DFT results

r2SCAN+rVV10 gives Sr(0001) [P63/mmc] grown on Bi4Te3(10-14) [R-3m] a minimum interfacial distance of 3.18 Å and an interface dipole potential step ΔV of -1.57 eV.
r2SCAN+rVV10 gives Ta2B(001) [I4/mcm] grown on SrO(100) [Fm-3m] a minimum interfacial distance of 2.14 Å and an interface dipole potential step ΔV of 4.57 eV.
r2SCAN+rVV10 gives PrCd(110) [Pm-3m] grown on KNdTe2(10-14) [R-3m] a minimum interfacial distance of 3.19 Å and an interface dipole potential step ΔV of 0.0754 eV.
r2SCAN+rVV10 gives WC(10-10) [P-6m2] grown on ScTaO4(110) [P2/c], coincidence cell 2 a minimum interfacial distance of 1.36 Å and an interface dipole potential step ΔV of 0.515 eV.
r2SCAN+rVV10 predicts that Fm-3m Ag(110) on P21/c Ba2Bi2O5(100) has a minimum interfacial distance of 2.25 Å and an interface dipole potential step ΔV of 0.877 eV.
r2SCAN+rVV10 predicts that CuAu3(100) [Pm-3m] grown on HfSe3(001) [P21/m] has a minimum interfacial distance of 2.45 Å and an interface dipole potential step ΔV of 0.128 eV.
r2SCAN+rVV10 predicts that Au(111) [Fm-3m] grown on La2Si2O7(001) [P21/c] has a minimum interfacial distance of 2.28 Å and an interface dipole potential step ΔV of 0.184 eV.
r2SCAN+rVV10 gives P42/mnm GeO2(100) on Fdd2 Sr3P4(100) a minimum interfacial distance of 2.36 Å.
r2SCAN+rVV10 gives Fd-3m HfMo2(111) on Pn-3m SiC2N4(111) a minimum interfacial distance of 2.06 Å.
r2SCAN+rVV10 gives Cr2AlC(0001) [P63/mmc] grown on LaN(100) [Fm-3m] a minimum interfacial distance of 1.84 Å and an interface dipole potential step ΔV of 2.52 eV.
r2SCAN+rVV10 gives Ag(111) [Fm-3m] grown on Y6WO12(10-11) [R-3] a minimum interfacial distance of 2.32 Å and an interface dipole potential step ΔV of 2.20 eV.
r2SCAN+rVV10 gives Fd-3m NdPt2(110) on F-43m ZnSe(110) a minimum interfacial distance of 2.46 Å and an interface dipole potential step ΔV of -0.717 eV.
r2SCAN+rVV10 gives Pm-3m NiAl(110) on F-43m GaP(110) a minimum interfacial distance of 2.22 Å and an interface dipole potential step ΔV of 0.299 eV.
r2SCAN+rVV10 predicts that LaPd3(110) [Pm-3m] grown on Bi12SiO20(110) [I23] has a minimum interfacial distance of 2.15 Å and an interface dipole potential step ΔV of -1.13 eV.
r2SCAN+rVV10 predicts that PtGe(001) [Pnma] grown on Si3N4(10-10) [P31c] has a minimum interfacial distance of 1.82 Å and an interface dipole potential step ΔV of 0.133 eV.
r2SCAN+rVV10 gives MoTe2(0001) [P63/mmc] grown on SrTa4O11(11-20) [P6322] a minimum interfacial distance of 3.01 Å.
r2SCAN+rVV10 predicts that Y3Ge5(010) [Fdd2] grown on Bi2Te2Se(0001) [R-3m] has a minimum interfacial distance of 2.77 Å and an interface dipole potential step ΔV of -0.501 eV.
r2SCAN+rVV10 predicts that MoO2(10-1) [P21/c] grown on ZrO2(110) [Fm-3m], coincidence cell 3 has a minimum interfacial distance of 1.83 Å and an interface dipole potential step ΔV of 2.65 eV.
r2SCAN+rVV10 predicts that Cmcm ScGe(010) on F-43m ScPtSb(110), fit 2 has a minimum interfacial distance of 2.74 Å and an interface dipole potential step ΔV of -1.35 eV.
r2SCAN+rVV10 gives TiSi2(010) [Fddd] grown on ScAlO3(110) [Pnma] a minimum interfacial distance of 1.95 Å and an interface dipole potential step ΔV of 0.643 eV.
r2SCAN+rVV10 predicts that TiN(100) [Fm-3m] grown on Ba3V2O8(0001) [R-3m] has a minimum interfacial distance of 2.17 Å and an interface dipole potential step ΔV of 2.30 eV.
r2SCAN+rVV10 predicts that PdCoO2(01-12) [R-3m] grown on GaN(0001)A [P63mc] has a minimum interfacial distance of 1.94 Å and an interface dipole potential step ΔV of -0.454 eV.
r2SCAN+rVV10 gives Cu(111) [Fm-3m] grown on CdSe(111)A [F-43m], coincidence cell 3 a minimum interfacial distance of 2.27 Å and an interface dipole potential step ΔV of -0.251 eV.
r2SCAN+rVV10 gives Nb(110) [Im-3m] grown on CaF2(111) [Fm-3m] a minimum interfacial distance of 2.29 Å and an interface dipole potential step ΔV of 1.75 eV.
r2SCAN+rVV10 gives P63/mmc Pm(0001) on P-3m1 SnS2(0001) a minimum interfacial distance of 2.64 Å and an interface dipole potential step ΔV of -2.65 eV.
r2SCAN+rVV10 predicts that Au(100) [Fm-3m] grown on NaBr(100) [Fm-3m] has a minimum interfacial distance of 3.24 Å and an interface dipole potential step ΔV of 0.961 eV.
r2SCAN+rVV10 gives Ni2Si(001) [Pnma] grown on YOF(0001) [R-3m], coincidence cell 2 a minimum interfacial distance of 2.13 Å and an interface dipole potential step ΔV of 0.893 eV.
r2SCAN+rVV10 gives Au(110) [Fm-3m] grown on Ba3P4(110) [Fdd2] a minimum interfacial distance of 2.35 Å and an interface dipole potential step ΔV of 2.21 eV.
r2SCAN+rVV10 predicts that YB6(110) [Pm-3m] grown on PbTiO3(100) [P4mm] has a minimum interfacial distance of 1.44 Å and an interface dipole potential step ΔV of 1.94 eV.
r2SCAN+rVV10 gives Pa-3 CuS2(110) on P63/mmc BaAgP(11-20) a minimum interfacial distance of 2.07 Å and an interface dipole potential step ΔV of 1.80 eV.
r2SCAN+rVV10 predicts that BiAlO3(11-20) [R3c] grown on WS2(0001) [P63/mmc] has a minimum interfacial distance of 2.73 Å and an interface dipole potential step ΔV of 0.0160 eV.
r2SCAN+rVV10 gives Al(111) [Fm-3m] grown on InP(111)A [F-43m], coincidence cell 4 a minimum interfacial distance of 2.36 Å and an interface dipole potential step ΔV of -1.15 eV.